Simulation summary

crystal  case  theory  remark  isotropic component of the tin-119 hyperfine tensor [MHz]  axial component b of the tin-119 hyperfine tensor (A∥ = A_iso + 2b) [MHz]
rutile tin(IV) oxide  pair made of substitutional gallium on the tin site and substitutional gallium on the tin site, charge -1, spin 1/2, about Cs symmetry, nucleus: Sn with 6 O at 2.06 to 2.09 Å, 4.76 Å from the atom with the most spin, mean of 2 alike  HSE  the isotropic part lacks core polarization  11.2  -0.94